{"compound": "Pb6Sn2Te3S5", "space_group": "Cm, #8", "method": "r²SCAN", "remark": "doubtful: the cell and its end members may not have kept one structure", "energy of mixing from Pb3SnS4 and Pb3SnTe4 in the R-3m structure [meV/atom]": 38.58}
{"compound": "Pb6Sn2Te5S3", "space_group": "Cm, #8", "method": "GGA-PBEsol", "remark": "doubtful: the cell and its end members may not have kept one structure", "energy of mixing from Pb3SnS4 and Pb3SnTe4 in the R-3m structure [meV/atom]": 42.81}